- Ni6In2SnSb (P-6m2): DFT-PBEsol lowest optical phonon at the zone centre (negative if imaginary) 66.23 cm⁻¹
- hexagonal VSn2 (P6_222): DFT-PBEsol lattice constant a 5.216 Å, lattice constant c 7.288 Å, density 8.366 g/cm³, mean distance to the nearest neighbour 2.851 Å, shortest distance between two atoms 2.851 Å